{"formula": "a-GaZnO (Ga:Zn = 5:1)", "case": "Zn atom (bonded to 4 O; 2.52 Å from the defect) at interstitial H (charge +1; as a hydroxyl; nearest metals Ga at 2.4 Å, Zn at 2.5 Å, Ga at 3.0 Å, Ga at 3.1 Å and Ga at 3.2 Å)", "xc": "r2SCAN", "remark": "such values missed their lab check; a learned potential made the glass", "⁶⁷Zn C_Q [MHz]": 22.2, "EFG tensor asymmetry": 0.85}
{"formula": "Si-doped monoclinic Hf0.75Zr0.25O2 (P21/c) with 6.25% of cation sites substituted", "case": "fully relaxed, single Hf23Zr7Si2O64 SQS", "xc": "r2SCAN", "remark": "not checked against measurements", "energy relative to the polar orthorhombic Pca2_1 phase [meV per formula unit]": -55.2}
{"formula": "amorphous In-Ga-Zn-O (In:Ga:Zn = 3:1:1)", "case": "O atom (bonded to 3 In and 1 Zn; 3.88 Å from the defect) at an O vacancy with one H 3.6 Å away (charge -1; as H on metal; the missing O was bonded to 3 In; the metals nearest to the vacant site are Ga at 1.7 Å, In at 1.7 Å, In at 2.3 Å, In at 3.1 Å and In at 3.1 Å)", "xc": "r2SCAN", "remark": "such values missed their lab check; a learned potential made the glass; it may ionize in a larger cell; metals trap two of the electrons, and in HSE06 such forms are almost never as stable as charge +1", "NQCC C_Q for ¹⁷O [MHz]": -2.09, "EFG tensor asymmetry": 0.28}
{"formula": "bare Mo(110)", "case": "band of the symmetric Mo-O stretch of O bonded to C and two Mo (2 modes per cell) at the reacting site after the step Ru(dmbd)(CO)3 → Ru(dmbd)(CO)2* + CO* (dmbd = 2,3-dimethylbutadiene), 1.1 nm² cell", "xc": "rev-vdW-DF2", "remark": "the product may have lower forms", "average bond length for the stretching mode [Å]": 2.196}